[r2SCAN+rVV10] bare Co(0001), Si atom (in SiH; bonded to H, and to 3 Co of the surface) of the adsorbed product of the step SiH2* → SiH* + H* (earlier: SiH4 dissociates at its bond to H, then the fragment gives H to the face), coverage 1.19 per nm² (remark: the product may have lower forms): silicon–hydrogen bond length = 1.49 Å, silicon–cobalt bond distance to the surface = 2.21 Å, height z (z = 0 at the top heavy atom of the adsorbate-free surface) = 1.8 Å